1. the reaction CH* + O* → OH* + C* on Ru(10-11): harmonic transition-state theory on optB88-vdW//rev-vdW-DF2 (remark: the same calculation in rev-vdW-DF2 missed its lab check on barriers) log10 of the forward rate constant in s⁻¹ (200 °C, per site at unit coverages) -5.9, log10 of the forward rate constant in s⁻¹ (300 °C, per site at unit coverages) -2.5, log10 of the forward rate constant in s⁻¹ (400 °C, per site at unit coverages) -0.1, log10 of the backward rate constant in s⁻¹ (300 °C, per site at unit coverages) 1.9